Computed values

Crystal, Space group, System, Method, Work function Φ [eV]
rock-salt SnAs(001), Fm-3m, d_slab = 14.3 Å, WC, 4.26
NbW2Si6, C2/m, "(001) surface, 13.5 Å film", PBE, 4.23